First-principles data

an O vacancy with added S near the interface of amorphous HfO2 on amorphous In2O3, 2.4 Å into the amorphous In2O3 from interface 1 by r²SCAN (remark: one site in one model; a lower structure may be missing; the passivant doesn't stay bonded at the defect; a nearby site is lower; a lower state of another sort isn't counted; includes a wider rearrangement of the stack; not checked against measurements) → binding energy (positive if bound) relative to a free S atom (Fermi level at the VBM of amorphous In2O3) 7.21 eV, binding energy (positive if bound) relative to a free S atom (Fermi level at mid-gap of amorphous In2O3) 4.96 eV, binding energy (positive if bound) relative to a free S atom (Fermi level at the CBM of amorphous In2O3) 2.71 eV
gaseous Co(NH2)(cod)⁻, anion of: amido(1,5-cyclooctadiene)cobalt by ωB97M-V//ωB97X-D3(BJ) (remark: spin-contaminated) → ground-state spin multiplicity 2
O vacancy with added H near the SiO₂/Si(001) interface, depth in Si = 0.3 Å, relative to interface 1 by HSE (remark: one site in one model) → net spin moment (charge state -1) 0.00 μB, length of the H atom's shortest bond, to Si (charge state -1) 1.702 Å, intrinsic atomic orbital (IAO) charge of the H atom (charge state -1) -0.28 e
layered hexagonal AlN alloyed with Y (33.3% of the cation sublattice), flat layers imposed, in-plane lattice fixed to that of wurtzite (0001) at +1% biaxial strain, one Al₃₂Y₁₆N₄₈ special quasirandom structure by r2SCAN+rVV10 → volume per cation site 23.81 Å³, c/a ratio 1.425, mean in-plane stress (positive if tensile) -14.0 GPa
reaction H2* → 2 H* on Al-terminated γ-TiAl(110) precovered with 11.0 Cl per nm², 1.37 nm² of surface per periodic cell by rev-vdW-DF2 (remark: the layer has a lower arrangement that the search missed; the barrier may be too high, as the path starts above the reactants' lowest state; the surface itself rearranges; counts from the reactant's rearranged layer; the top may be too high, as its layer is in a higher form than the reactant's; may include a further rebuilding of the surface; the layer is metastable; the saddle is mainly another motion than the bond's breaking) → H-H distance in the transition state (breaking bond) 0.78 Å, magnitude of the transition state's imaginary frequency (rigid slab) 429 cm-1, net Bader charge on the adsorbate in the transition state -0.07 e, zero-point correction to the forward barrier 0.04 eV
bare m-HfO₂(-111) surface, ligand transfer O* + SiF4 → O-SiF3* + F*, which hands F to a top Hf atom (originally bonded to 6 O), simulation cell with a 1.31 nm² cross-section parallel to the surface by transition-state theory on r2SCAN+rVV10 (remark: not checked against measurements; a higher saddle may lie on the way; the saddle covers only a later part of the step) → log10 of the rate constant of crossing the barrier in s⁻¹ (from the adsorbed state, 150 °C) 11.7, log10 of the rate constant of crossing the barrier in s⁻¹ (from the adsorbed state, 250 °C) 12.0, log10 of the rate constant of crossing the barrier in s⁻¹ (from the adsorbed state, 350 °C) 12.2
SiH2I2 adsorbed on Si-terminated C54-TiSi2(111) precovered with 3.9 (Cp) per nm², 1.82 nm² cell by RPBE//rev-vdW-DF2 (remark: the same calculation in rev-vdW-DF2 missed its lab check on clean surfaces; an adsorbed state may be short-lived; it may split as it lands; the layer has a lower arrangement that the search missed) → adsorption energy (negative if bound) 0.27 eV
reactant complex of the gas-phase ligand exchange SiH2(CH2CH3)(N(CH3)2) + Zn(C2H5)2 → SiH(CH2CH3)2(N(CH3)2) + ZnH(C2H5), total electron spin 0 by PW6B95-D3(BJ)//ωB97X-D3(BJ) (remark: not checked against measurements) → enthalpy at 298 K relative to the separated reactants -25.9 kJ/mol
amorphous ternary oxide containing gallium and zinc in a mole ratio of 2 to 1, Ga atom (bonded to 4 O; 3.22 Å from the defect) at interstitial H (charge +1; as a hydroxyl; nearest metals Ga at 2.4 Å, Ga at 2.6 Å, Zn at 2.6 Å, Ga at 2.6 Å and Zn at 3.2 Å) by r²SCAN (remark: not checked against measurements; a learned potential made the glass; without the cell's charged background, about 0.2 eV higher per unit of positive charge; with the core hole its sign may differ) → initial-state Ga 1s binding-energy shift (relative to its element's mean in the defect-free film) -0.28 eV, initial-state Ga 1s binding-energy shift (relative to the same atom without the defect) 0.12 eV
bilayer of boron phosphide on MoSSe (S-Mo-Se from the bottom) sliding from AbA Ba to AbA Cb stacking, stacking listed bottom to top, anions in uppercase, layers strained to a common in-plane lattice constant by r2SCAN+rVV10 (remark: not checked against measurements) → interlayer binding energy (in AbA Cb stacking) 19.79 meV/Å², sliding barrier (out of AbA Cb stacking) 21.85 meV per unit cell, sliding barrier per area (out of AbA Cb stacking) 2.441 meV/Å², sliding barrier (out of AbA Ba stacking) 0.50 meV per unit cell, peak interlayer shear stress (out of AbA Cb stacking) 453 MPa
anatase TiO₂ co-doped with 1 Dy and 1 Ta on Ti sites per 16 formula units, energetically preferred among sampled configurations, mechanically free, P1 structure by r2SCAN+rVV10 (remark: not checked against measurements) → largest displacement of O from its ideal site 0.26 Å
Cu2O [Pn-3m], Cl on O's site next to a vacancy of O, in its lowest form at each charge by HSEsol (remark: not checked against measurements) → lowest principal value of the elastic dipole (positive if it expands the crystal) (charge +1, Fermi level at the valence band top) 0.4 eV, middle principal value of the elastic dipole (positive if it expands the crystal) (charge +1, Fermi level at the valence band top) 0.5 eV, highest principal value of the elastic dipole (positive if it expands the crystal) (charge +1, Fermi level at the valence band top) 1.3 eV
corundum (Al₂O₃), Ga_{Al}-Cuᵢ associate, charge 0, spin 1/2, about C3 symmetry, nucleus: Cu with 1 Ga at 2.10 Å, 6 O at 2.12 to 2.17 Å and 1 Al at 2.28 Å, part of the defect, 2.1 Å from the atom with the most spin by HSE (remark: transition-metal guests' couplings missed their lab check; this charge is never the stable one; the orbital term is left out, and may be large) → axial ⁶³Cu hyperfine coupling b (A∥ = a + 2b) 79.9 MHz
In-Ga-Zn oxide (amorphous, 3:2:1 metal atomic ratio), O atom (bonded to 1 Ga and 3 Zn; 2.60 Å from the defect) at an O vacancy with one H 2.9 Å away (charge -1; as H on metal; the missing O was bonded to 1 In, 1 Ga and 2 Zn; the metals nearest to the vacant site are Ga at 1.7 Å, In at 1.9 Å, Zn at 2.2 Å, Zn at 2.3 Å and In at 3.6 Å) by r²SCAN (remark: such values missed their lab check; a learned potential made the glass; it may ionize in a larger cell; metals trap two of the electrons, and in HSE06 such forms are almost never as stable as charge +1; the sign means little, as η is near 1) → quadrupole coupling C_Q of ¹⁷O 2.40 MHz, field-gradient asymmetry η 0.99
InGaZnO₄ [P2/m, monoclinic], N_{O}-V_{Zn} associate, ordered cation arrangement, at the O site with 2 Ga and 2 Zn nearest neighbours, mean distance 1.99 Å, net magnetization 1 μB in charge state +2 and 2 μB in charge state +1, metastable structure in charge state +2 by HSE (remark: the same atoms are lower as another defect) → transition level above valence band (+2/+1) 1.27 eV, transition level below conduction band (+2/+1) 1.75 eV
Cu [Fm-3m, cubic], (100) cleavage through a layer of substitutional In on Cu sites, 1 In per 4 primitive in-plane unit cells (planar density 3.92 × 10¹⁴ cm⁻²), electrically neutral cell, fracture plane between layers initially 1.79 Å apart by r²SCAN → traction (at a rigid opening of 2.2 Å) 3.92 GPa
C interstitial at the asymmetric Σ27 (1 -4 1)/(-11 -4 5) grain boundary in fcc Ir (35.4° misorientation), ML-potential energy ranking 1 of 148 (1 = lowest energy), solute loading 1.06 atoms per nm² by r2SCAN + Landauer transport (remark: this method missed its lab check on pure metals' clean boundaries) → specific resistance added to the clean boundary's 0.028 fΩ m², specific resistance 0.650 fΩ m², mean electron reflection probability (incident from the (1 -4 1) grain) 57.4 %, mean electron reflection probability (incident from the (-11 -4 5) grain) 56.5 %, Landauer conductance per area 0.8759 ×10¹⁵ S/m²
amorphous In-Zn oxide (In:Zn = 2:1), O atom (bonded to 3 In and 1 Zn; 3.34 Å from the defect) at an O vacancy (charge 0; the missing O was bonded to 3 In; nearest metals In at 1.9 Å, In at 2.0 Å, In at 2.5 Å, Zn at 3.0 Å and Zn at 3.1 Å) by LAK on r2SCAN geometries (remark: such values missed their lab check; a learned potential made the glass) → quadrupole coupling C_Q of ¹⁷O 3.18 MHz
MgZn₃Se₄ [P-43m, cubic], point defect Tiᵢ, chemically ordered alloy by r²SCAN → Bader charge of the Ti atom (defect charge +4) 1.66 e, Bader charge of the Ti atom (defect charge +3) 1.50 e, Bader charge of the Ti atom (defect charge +2) 1.31 e, Bader charge of the Ti atom (defect charge +1) 1.04 e
bare (10-10) surface of GaN, ordered monolayer of the carboxylic acid C12H24O2 (R-COOH → RCOO* + H*, R = undecyl, H* on a surface anion), 2-molecule cell, 4.06 molecules/nm² by BEEF-vdW on rev-vdW-DF2 geometries (remark: not checked against measurements) → reaction energy per molecule (from the uncoated surface and the gas, negative if favourable) -3.58 eV
amorphous ternary oxide containing gallium and zinc in a mole ratio of 1 to 5, Zn atom (bonded to 4 O; 3.81 Å from the defect) at an O vacancy holding one H (charge +1; as H on metal; the missing O was bonded to 4 Zn; nearest metals Zn at 1.6 Å, Zn at 2.0 Å, Zn at 2.1 Å, Zn at 2.9 Å and Zn at 3.5 Å) by HSE06 on r2SCAN geometries (remark: such values missed their lab check; a learned potential made the glass) → quadrupole coupling C_Q of ⁶⁷Zn 28.5 MHz
α-cristobalite SiO2(101) with 2.4 OSiMe3 and 2.4 OH per nm², Si atom (in a molecule with no bond to the surface; bonded to 3 O and C) of intact adsorbed (3-aminopropyl)triethoxysilane, coverage 0.61 per nm² by PBEsol ΔSCF on r2SCAN+rVV10 geometries (remark: not checked against measurements; one of several forms of this termination) → core-level Si 2p3/2 binding-energy shift (relative to Si bonded to 3 O and C in gaseous APTES) -0.38 eV
wurtzite AlN [P63mc], Hf on Al's site next to O on N's site, charge 0, atom: Al with 1 O at 1.79 Å and 3 N at 1.86 to 1.89 Å, 1.8 Å from the defect by r²SCAN → Bader charge of Al (ground state) 2.40 e, change in the Bader charge of Al (from the perfect crystal) 0.00 e
HfSiO₄ [I4₁/amd, tetragonal], Al_{Si}-V_{O} associate, Q = 0, S = 1/2, point group ~Cs by HSE → net spin on all the Al atoms 0.41 electrons, net spin on all the Hf atoms 0.27 electrons, net spin on all the O atoms 0.31 electrons, net spin on all the Si atoms 0.01 electrons
diamond cubic Si [Fd-3m], Au on Si's site next to interstitial vanadium (V, which isn't a vacancy), charge +2, spin 1, about C2v symmetry, nucleus: Si with 4 Si at 2.34 to 2.35 Å, 4.8 Å from the atom with the most spin, mean of 2 alike by HSE (remark: the isotropic part lacks core polarization) → isotropic ²⁹Si hyperfine coupling a -11.9 MHz, axial ²⁹Si hyperfine coupling b (A∥ = a + 2b) -1.38 MHz
clean Ge(001)-(2×1), reaction GeH3CH3(g) → GeH2CH3* + H* (dissociative adsorption) at the two atoms of one dimer (bare Ge and bare Ge), cell cross-section 2.56 nm² parallel to the surface by RPBE//r2SCAN+rVV10 (remark: r2SCAN+rVV10 missed its lab check on barriers) → activation barrier (from the adsorbed state) 0.56 eV, transition-state energy (relative to the separated reactants) 0.72 eV, reverse barrier 1.65 eV, overall barrier (largest rise from any state to a later one) 0.72 eV
Nb/h-BN free-standing monolayer with a pentagon-heptagon grain boundary, tilt angle 21.8°, homoelemental N-N bonds (one Nb atom), adsorbed state for incidence from below by r2SCAN+rVV10 (remark: this method missed its lab check) → height above the sheet's mid-plane -2.47 Å
bare Ag(111), ordered monolayer of the phosphonic acid C11H25O3P (R-PO(OH)2 → RPO3H* + ½ H2, R = undecyl), 3.47 molecules per nm², 1 per cell by rev-vdW-DF2 → number of gauche bonds in the tails 0 per cell, mean number of bonds to the surface 3 per molecule, mean bond length from the molecule's O to the surface's Ag 2.40 Å
amorphous ternary oxide containing gallium and zinc in a mole ratio of 5 to 1, Ga atom (bonded to 4 O at 1.78 to 1.90 Å), undefected host, quenched structure no. 3 by r2SCAN with semicore states (remark: such values missed their lab check; a learned potential made the glass) → quadrupole coupling C_Q of ⁷¹Ga -24.4 MHz
polar orthorhombic (Pca21) Hf0.5Zr0.5O2 with Sc on 9.38% of the cation sites and V on 9.38% of the cation sites, stress-free, one quasi-random Hf13Zr13Sc3V3O64 cell by r2SCAN+rVV10 → mean Bader charge of Sc 2.13 e, mean Bader charge of Hf 2.72 e, mean Bader charge of Zr 2.69 e, mean Bader charge of V 2.35 e, mean Bader charge of O -1.31 e
periclase (MgO), point defect Pd_{Mg}, neutral defect with 2 unpaired electrons by GGA-PBEsol → on-site force constant of Pd (in any direction) 15.6 eV/Å²
clean (110) surface of RuAl, C atom (bonded to 2 H and C, and to Ru of the surface) of intact adsorbed (2,4-dimethylpentadienyl)(ethylcyclopentadienyl)ruthenium, 1.00 nm⁻² coverage by PBEsol ΔSCF on r2SCAN+rVV10 geometries (remark: not checked against measurements; partly dissociated, with a bond stretched by over 18%) → core-level C 1s binding-energy shift (relative to C bonded to 2 H, C and Ru in gaseous Ru(EtCp)(dmpd), after adding the adsorbate-free surface's work function) -0.41 eV